Calculated properties

crystal  symmetry  system  method  remark  result
CuB2GeO6  R-3  -  DFT-PBEsol  -  density of states within about 0.2 eV of the Fermi level 0.476 states/eV per atom; spin polarisation near the Fermi level -100 %; largest spin moment on one atom 0.677 μB
magnesium cadmium zinc sulfide Mg3CdZn2S6  Cm  -  DFT-PBEsol  -  mean distance from the Cd site to its 4 nearest neighbours 2.510 Å
β-Al2TiO5  Cmcm  biaxially strained by -1.2% in the (001) plane  DFT-HSE06  -  calculated band gap 4.77 eV
Ni3Mn3Ga2 intermetallic  Pmmm  -  DFT-PBEsol  not the ground state  density 8.462 g/cm³; mean distance to the nearest neighbour 2.506 Å; lattice constant a 3.737 Å; lattice constant b 3.752 Å; lattice constant c 6.721 Å; mean distance from the Mn site to its 12 nearest neighbours 2.562 Å